{"formula": "HfO2", "sg": "#29", "case": "tungsten substitutional on hafnium (W(Hf)), charge +1, spin 1/2, about C1 symmetry, nucleus: Hf with 7 O at 2.03 to 2.30 Å, 3.93 Å from the atom with the most spin", "xc": "DD-PBE0 on HSE06 geometries", "remark": "the electron may be partly the host's own", "local spin population from Voronoi analysis [electrons]": 0.005}